Calculated properties

With rev-vdW-DF2, we obtain for the reaction Ti(CH3C(CH2)CH3)(N(CH3)2)2Cl* → Ti(N(CH3)2)2Cl* + CH3C(CH2)CH3* on Al-terminated γ-TiAl(110) (remark: the program warned about an electronic state) a Ti-C distance in the transition state (breaking bond) of 3.98 Å, a magnitude of the transition state's imaginary frequency (rigid slab) of 97 cm-1, a net Bader charge on the adsorbate in the transition state of -2.14 e and a zero-point correction to the forward barrier of -0.04 eV.